Simulation summary

Crystal; Space group; Method; C16 [GPa]
La5ZnTe4; I4/m; r2SCAN+rVV10; 21.0